La4YLiS8 [I-4] was studied in MACE-MPA-0 (machine-learned potential) (remark: doubtful: the cell and its end members may not have kept one structure), where its energy relative to the composition-weighted average of La5LiS8 and Y5LiS8 in their I-4 forms equals 0.817 meV atom⁻¹.
La2Y3LiS8 [P1] was studied in PBEsol (remark: doubtful: the cell and its end members may not have kept one structure), where its energy relative to the composition-weighted average of La5LiS8 and Y5LiS8 in their I-4 forms equals 14.03 meV atom⁻¹.
LaY4LiS8 [I-4] was studied in r2SCAN (remark: doubtful: the cell and its end members may not have kept one structure), where its energy relative to the composition-weighted average of La5LiS8 and Y5LiS8 in their I-4 forms equals 12.11 meV atom⁻¹.